{"compound": "CuPt-ordered InGaSb2", "space_group": "R3m", "system": "(11-20) surface, 4.5 Å film", "method": "DFT-PBE", "ionization energy [eV]": 4.8}
{"compound": "TiO2", "space_group": "P6222", "method": "DFT (LDA)", "remark": "doubtful: it includes the strain energy of another functional's geometry", "formation energy per atom [eV atom⁻¹]": -3.2, "observed": "TiO2 (phase not stated): formation enthalpy = -944.7 kJ/mol (from enthalpy of combustion of the metal)"}